Calculated properties

HSE06 ΔSCF on r²SCAN+rVV10 geometries run on hydroxylated monoclinic HfO2(-111) surface (2.3 terminal OH/nm², 2.3 bridging OH/nm²), Hf atom (in C9H23HfN3; bonded to 3 N, and to 2 O of the surface) of the adsorbed product of the step O-Hf(NEtMe)3* + O → O-Hf(NEtMe)2(NMeCHMe)* + OH (earlier: Hf(NEtMe)4 binds at O-H and loses NEtMe as HNEtMe), surface coverage 0.76 nm⁻² (remark: its lab check passed, but had no case like this; its calibration, in a metal, may not carry over; the product may have lower forms; less sure for a transition metal in a compound) finished: Hf 4f7/2 binding energy (referenced to the vacuum level of the adsorbate-free surface, calibrated to one measured line) = 20.21 eV